First-principles data

* GaF3 (R-3m): GGA-PBEsol (remark: doubtful) hole effective mass (harmonic mean over directions) 2.436 mₑ
* Hf3Si2 (No. 127), gold replacing hafnium (4-fold site), 1 of 24 replaced: TM (remark: doubtful: it includes the strain energy of another functional's geometry) substitutional energy 0.99 eV